Calculated properties

SnSTe [P21/m] by HSE06 hybrid DFT (remark: doubtful: it includes the strain energy of another functional's geometry) -> formation enthalpy -0.2 eV per atom
Sn2As2Te5 [P-3m1], P-3m1 ordered phase, 14% dissimilar pairs by r2SCAN+rVV10 -> formation enthalpy -0.1 eV per atom
Y3NbO7 [Pnma] by DFT-LDA (remark: doubtful: it includes the strain energy of another functional's geometry) -> formation enthalpy -3.8 eV per atom
Ti2Co6B [Fm-3m] by MACE-MPA-0 (machine-learned potential) -> formation enthalpy -0.3 eV per atom
TaWIrPt5 [Amm2] by PET-OMat-S (machine-learned potential) -> formation enthalpy -0.5 eV per atom
Sc2Ag2Cu2InGa [P-4m2] by DFT (PBEsol) -> formation enthalpy -0.3 eV per atom
CoPtAs [P4/nmm] by r2SCAN meta-GGA -> formation enthalpy -0.1 eV per atom
GdCuAl4Ge2 [R-3m] by SevenNet-l3i5 (machine-learned potential) -> formation enthalpy -0.4 eV per atom
Ag6SnSO8 [I41/amd] by r2SCAN meta-GGA -> formation enthalpy -0.8 eV per atom
HfZrTiN3 [P2/m] by optB88-vdW (remark: doubtful: it includes the strain energy of another functional's geometry) -> formation enthalpy -2.0 eV per atom
LaCoAl4 [Cmcm] by r2SCAN meta-GGA (remark: doubtful: it includes the strain energy of another functional's geometry) -> formation enthalpy -0.5 eV per atom
Cs3SF [Pm-3m] by MS2 -> formation enthalpy -1.7 eV per atom
La2SbTe [Cmme] by DFT-LDA -> formation enthalpy -1.5 eV per atom
LaAu4Al3 [P4/mmm] by DFT (PBEsol) -> formation enthalpy -0.6 eV per atom
Nb2Sn3S6Se4 [P3m1] by MACE-MPA-0 (machine-learned potential) (remark: doubtful: it includes the strain energy of another functional's geometry) -> formation enthalpy -0.5 eV per atom
Co2NiIn2 [R3m] by r2SCAN meta-GGA -> formation enthalpy 0.2 eV per atom
SrIrIn [Pnma] by r2SCAN meta-GGA -> formation enthalpy -0.5 eV per atom
BaAg2SiSe2Te2 [Fmm2] by SCAN (remark: doubtful: it includes the strain energy of another functional's geometry) -> formation enthalpy -0.7 eV per atom
LiZn2ScO4 [Ama2] by MACE-MPA-0 (machine-learned potential) -> formation enthalpy -2.3 eV per atom
In4Al3As4P3 [R3m] by r2SCAN meta-GGA -> formation enthalpy -0.5 eV per atom
K7AgO4 [Imm2] by r2SCAN+rVV10 (remark: doubtful: it includes the strain energy of another functional's geometry) -> formation enthalpy -1.0 eV per atom
Pt4ZrSTe9 [Cm] by rVV10 -> formation enthalpy -0.5 eV per atom
LaAu4Ag [F-43m] by OFR2 -> formation enthalpy -0.5 eV per atom
NbPO5 [P4/nmm] by DFT-LDA (remark: doubtful: it includes the strain energy of another functional's geometry) -> formation enthalpy -2.8 eV per atom